Calculated properties

Compound, Symmetry, Functional, Remark, Mixing enthalpy with respect to P4/mmm Ag2CuAl and P4/mmm Ag2CuIn [meV per atom]
monoclinic Ag6Cu3AlIn2, C2/m, BLYP, doubtful: it includes the strain energy of another functional's geometry, 4.646